Calculated properties

alpha-quartz silica, under biaxial strain of -2% in the (0001) plane by DFT-PBE -> out-of-plane strain ε⊥ for the (0001) orientation 0.386 %
lithium niobium bromide (LiNbBr₃) (P6₃/mmc) by DFT-PBEsol -> calculated density 3.526 g/cm^3, average nearest-neighbor distance ⟨dNN⟩ 2.498 Å, unit cell dimension a 8.261 Å, c 5.411 Å, Br-site bond distance averaged over the first neighbor shell 2.452 Å
A15 Nb₃Ir by PET-OMat-S (machine-learned potential) -> formation energy from the elements -0.4 eV per atom
In2Ga3AlN6 (Cm) by GFN1-xTB (tight binding) -> lowest Γ-point phonon frequency excluding acoustic modes (imaginary reported as negative) 65.95 cm-1
tin hafnium oxide (SnHfO₄) (Cmmm) by RPBE -> volume per atom 13 Å³/atom
rhombohedral lanthanum aluminate (R-3c) by PBE0@PBE -> calculated electronic band gap 6.7 eV [experiment: band gap 5.6 eV (perovskite)]
zirconium molybdenum titanium silicide (Zr₃MoTi₄Si₈) (Pmm2) by revPBE -> formation energy from the elements -0.4 eV per atom
strontium tin oxide (SrSnO₂) (P4mm) by rVV10 -> formation energy from the elements -2.1 eV per atom
SnPtTe4 (P2/m) by rev-vdW-DF2 -> DOS within ~0.2 eV of EF 0.383 states/eV per atom
Sn₂GeSi (P3m1), under an applied pressure of 1.5 GPa by RPBE (remark: without LO-TO splitting) -> highest Γ-point phonon frequency 330 cm-1
iron monoaluminide (Pm-3m), under biaxial strain of +2.4% in the (001) plane by DFT (r2SCAN) (remark: doubtful; without LO-TO splitting) -> highest Γ-point phonon frequency 376 cm-1
PbHgSSe (R3m) by DFT (LDA) -> formation energy from the elements -0.2 eV per atom